## otherwise unpassivated AlSb(110) surface, reaction Cl* + H* → HCl(g) (recombinative desorption) at two bonded surface atoms (Al-Cl and Sb-H), 1.61 nm² cell
r2SCAN+rVV10 results
zero-point correction to the activation barrier: -0.09 eV
zero-point correction to the reaction energy (to the separated products): -0.03 eV

## ZnTe (F-43m), Ni on Zn's site, net spin 2 μB at charge 0 and 1 μB at charge -1
hybrid DFT (HSE06) results
remark: such values missed their lab check
emission width at 0 K (electron capture at charge 0): 0.11 eV
emission width at 0 K (hole capture at charge -1): 0.12 eV

## bilayer of MoSiGeN4 (N-Si-N-Mo-N-Ge-N from the bottom) on MoSiGeN4 (N-Ge-N-Mo-N-Si-N from the bottom) midway between AbBcBbA BcCaCcB and AbBcBbA CaAbAaC stacking, sites lettered from the bottom, anions in capitals
optB86b-vdW results
remark: not checked against measurements
energy relative to AbBcBbA BcCaCcB stacking: 13.39 meV per unit cell
interlayer spacing between the facing atomic planes: 3.071 Å

## otherwise uncovered AlN(10-10), reaction NH3(g) + Cl* → NH2* + HCl(g) (exchange with a surface group; the molecule's H atom bonds to the surface group's Cl atom, and the rest of the molecule stays on the surface) at a surface Al atom, a neighbouring N bears H, 1.23 nm² cell
transition-state theory on HSE06-D3(BJ)//r2SCAN+rVV10 results
remark: not checked against measurements; a higher saddle may lie on the way; the barrier may be largely the molecule's release from another site; the products lie above the transition state
log10 of the rate of crossing the barrier in s⁻¹ (from the gas at 1 Torr, per free site, 1100 °C): -0.7
log10 of the rate of crossing the barrier in s⁻¹ (from the gas at 1 Torr, per free site, 1350 °C): -0.1
log10 of the rate of crossing the barrier in s⁻¹ (from the gas at 1 Torr, per free site, 1600 °C): 0.3
log10 of the rate constant of crossing the barrier in s⁻¹ (from the adsorbed state, 1100 °C): 2.6
log10 of the rate constant of crossing the barrier in s⁻¹ (from the adsorbed state, 1350 °C): 4.3
log10 of the rate constant of crossing the barrier in s⁻¹ (from the adsorbed state, 1600 °C): 5.5